DFT results

r2SCAN with the coupling to phonons gives ZrTi3N4 (Cmmm) a linear specific heat coefficient at the r2SCAN level of 14.02 mJ/(mol K²).
r2SCAN with the coupling to phonons predicts that Nb5Sb4 (#87) has a linear specific heat coefficient at the r2SCAN level of 14.70 mJ/(mol K²).
r2SCAN with the coupling to phonons gives PtHo2 (#62) a linear specific heat coefficient at the r2SCAN level of 9.34 mJ/(mol K²).
r2SCAN with the coupling to phonons gives SnHf2C MAX phase a linear specific heat coefficient at the r2SCAN level of 5.18 mJ/(mol K²).
r2SCAN with the coupling to phonons gives HfIn3O6 (#148) a linear specific heat coefficient at the r2SCAN level of 4.78 mJ/(mol K²).
r2SCAN with the coupling to phonons gives PtLa2 (#166) a linear specific heat coefficient at the r2SCAN level of 14.24 mJ/(mol K²).
r2SCAN with the coupling to phonons gives In2AgDy (#139) a linear specific heat coefficient at the r2SCAN level of 3.58 mJ/(mol K²).
r2SCAN with the coupling to phonons gives AlRh3Sm3 (#63) a linear specific heat coefficient at the r2SCAN level of 11.53 mJ/(mol K²).
r2SCAN with the coupling to phonons gives In5Ba (#191) a linear specific heat coefficient at the r2SCAN level of 16.05 mJ/(mol K²).
r2SCAN with the coupling to phonons gives ZrHfO (#14) a linear specific heat coefficient at the r2SCAN level of 2.42 mJ/(mol K²).
r2SCAN with the coupling to phonons predicts that In5Cd5Mg2 (#12) has a linear specific heat coefficient at the r2SCAN level of 17.89 mJ/(mol K²).
r2SCAN with the coupling to phonons predicts that MoZrN (#129) has a linear specific heat coefficient at the r2SCAN level of 4.38 mJ/(mol K²).
r2SCAN with the coupling to phonons gives TaZrSi (#62) a linear specific heat coefficient at the r2SCAN level of 5.09 mJ/(mol K²).
r2SCAN with the coupling to phonons gives Hg7Na (#225) a linear specific heat coefficient at the r2SCAN level of 8.22 mJ/(mol K²).
r2SCAN with the coupling to phonons predicts that Sc5SbTe4 (#87) has a linear specific heat coefficient at the r2SCAN level of 26.49 mJ/(mol K²).
r2SCAN with the coupling to phonons predicts that Au13Li3 (#38) has a linear specific heat coefficient at the r2SCAN level of 13.93 mJ/(mol K²).